| Compound | Theory | Calculated min. direct gap [eV] |
|---|---|---|
| cubic double perovskite Sr2ZnWO6 | r²SCAN | 3.541 |